{"compound": "cobalt silicide (CoSi2)", "space_group": "Fm-3m, #225", "system": "one Ar atom captured by the Si monovacancy, 4 Co and 6 Si around the argon atom", "method": "r²SCAN", "remark": "not checked against measurements", "E_b of interstitial Ar to the vacancy (no ZPE, E_b > 0 for attraction) [eV]": 2.14, "interstitial Ar–vacancy binding energy including zero-point energy (positive = attractive) [eV]": 2.14}